formula & space group & case & functional & cell volume per atom [Å³ per atom] \\
\hline
ordered In₀.₂₅Al₀.₇₅P₀.₅Sb₀.₅ & Cm & -1% biaxial strain in the (001) plane & r²SCAN & 26 \\
K₃GeSe₃ & C2/m & - & PET-MAD-S 1.6+D3(BJ) (machine-learned potential) & 31 \\
PtAg₃ & Pm3̄m & +2% uniaxial strain along [001] & HISS & 17 \\
MgRuO₄Cl & C2/m & - & HSE06 & 18 \\
LaHCl₂ & R3m & - & HSE06+D3(BJ) & 22 \\
ordered Sc₀.₂₅Ga₀.₂₅Al₀.₅N & P4̄2m & +1% biaxial strain in the (001) plane & r²SCAN & 12 \\
CaRh₂TlGe & I4mm & at 5 GPa & SevenNet-0 (machine-learned potential) & 20 \\
Lu₂BiTe & R3̄m & - & GGA-PBEsol & 28 \\
CdInPS & R3m & +1.2% uniaxial strain along [0001] & r²SCAN & 26 \\
ScSbO4 & Cmmm & -1.6% uniaxial strain along [010] & r²SCAN & 12 \\
ordered Sn₀.₂₅Si₀.₇₅ & P3̄m1 & - & GFN1-xTB (tight binding) & 24 \\
Al₂B₆N₅P₃ & P3m1 & -1.5% biaxial strain in the (0001) plane & GGA-PBEsol & 9 \\
Pd2AgAu & P2/m & - & MS-PBEl & 16 \\
Sn₃S₂Se₄ & P3m1 & +1% uniaxial strain along [0001] & rVV10 & 26 \\
CsMg2Zn2As3 & Pmmm & - & GGA-PBEsol & 24 \\
In₅Sb₃Se₃ & Pmm2 & - & PBE0 & 34 \\